DFT results

| Compound | Symmetry | Case | Functional | Remark | Axial hyperfine parameter b of ⁹¹Zr (defined by A∥ = a + 2b) [MHz] |
|---|---|---|---|---|---|
| monoclinic ZrO2 | - | iridium atom occupying a zirconium lattice site, charge +1, spin 1, about C1 symmetry, nucleus: Zr with 7 O at 2.02 to 2.37 Å, 3.43 Å from the atom with the most spin | PBEsol on HSE06 geometries | hardly checked against measurements for such a metal; the ground state is unsure; the isotropic part lacks core polarization | -0.89 |
| HfZrO4 | Pc, No. 7 | tungsten-lanthanum pair (W_Hf–La_Zr), polar orthorhombic phase, Hf and Zr in alternate (001) planes, charge -2, spin 3/2, about C1 symmetry, nucleus: Zr with 7 O at 2.05 to 2.25 Å, 3.38 Å from the atom with the most spin | r²SCAN on HSE06 geometries | hardly checked against measurements for such a metal; the isotropic part lacks core polarization; in a test radical the isotropic part was over 25% off the all-electron value | 0.27 |